First-principles data

G0W0 from r²SCAN gives Nb3O5F4 (space group #12) a G0W0 band narrowing at the Fermi level (r2SCAN starting point) of 3 %, an occupied bandwidth from G₀W₀ on top of r²SCAN of 0.37 eV and a G0W0 quasiparticle weight at the Fermi level (r2SCAN starting point) of 0.55.
r2SCAN gives Ba3AlO4 (space group #140) (remark: the magnetic order is undecided) a site magnetic moment (max.) of 0.05 Bohr magnetons, a magnetization of 0.06 T and an abs((N_↑ − N_↓)/(N_↑ + N_↓)) at EF of 20 %.
HSE06 predicts that Sb2TeO8 (space group #14) (temperature: 300) has a HSE06 lattice thermal conductivity κ_lat in the c direction at 300 K from the phonon Boltzmann equation of 24.19 W/(m K).
r2SCAN predicts that Zn2HfTiN4 (space group #156) has a calculated bandgap energy of 1.54 eV.
r2SCAN predicts that Cs2LiPO4 (space group #36) has a formation energy of -2.45 eV/atom.
r²SCAN+rVV10 predicts that Mg2In4Se3S5 (space group #8) has a formation energy of -0.99 eV/atom.
r²SCAN+rVV10 gives a (10-10) slab of PbS2 (space group #164) a surface energy γ of 0.25 J m-2.
r2SCAN predicts that ZnB4Se3 (space group #215) (temperature: 300, grain: 20) has a r2SCAN Boltzmann-transport lattice thermal conductivity κl along the best-conducting direction at 300 K of 27.96 W/(m K), a directionally averaged lattice thermal conductivity κl at 300 K for a monoisotopic composition (Peierls–Boltzmann equation, r2SCAN) of 34.30 W/(m K), a four-phonon contribution to the total scattering rate of heat-carrying phonons at 300 K (BTE, r2SCAN) of 6.2 %, a cutoff MFP giving half of the total lattice thermal conductivity at 300 K by the BTE with the r2SCAN meta-GGA of 51.7 nm, an a-axis lattice thermal conductivity at 300 K (r2SCAN, phonon BTE) of 27.96 W/(m K) and a phonon thermal conductivity along b at 300 K from r²SCAN Boltzmann transport calculations of 27.96 W/(m K).
r²SCAN+rVV10 gives a (001) slab of CdAl2Te4 (space group #25) a surface energy γ of 0.43 J m-2.
r2SCAN predicts that a (110) slab of Sc3GaN (space group #221) has a work function of 2.69 eV.
r²SCAN+U gives K5CuO2(O2) (space group #9) an E_hull (compound itself excluded from the hull) of 52 meV atom⁻¹.
r2SCAN predicts that Mo3CH2 (space group Immm) has a mass density of 8.98 g/cm³, an E_hull (compound itself excluded from the hull) of 64 meV atom⁻¹, a cohesive energy of the solid of 4.94 eV/atom and a DOS(EF) of 0.44 per eV per atom.
r2SCAN predicts that Fe2Ni3Pt3 (space group #229) has a magnetization M of 1.28 μB/atom.
r²SCAN+rVV10 predicts that GeTe2O8 (space group #9) has a formation energy of -1.21 eV/atom.
Boltzmann equation in r²SCAN+rVV10 gives Sn3Ge4Si (space group #121) (temperature: 300) a r²SCAN+rVV10 κl,avg at T = 300 K of 23.5 W/(m K), a 300 K lattice thermal conductivity (LTC) in the lowest-κ direction from r2SCAN Boltzmann transport calculations of 21.98 W/(m K), a lattice thermal conductivity anisotropy ratio κ_max/κ_min at 300 K (BTE, r2SCAN) of 1.10, a mean fractional phonon linewidth at T = 300 K from r²SCAN Boltzmann transport calculations of 0.44 % and a fractional contribution of intermode tunnelling to κph at T = 300 K from the phonon Boltzmann equation in r2SCAN of 0.33 %.
PBEsol gives La2ScO3 (space group #71) a volume of 15.5 Å3/atom.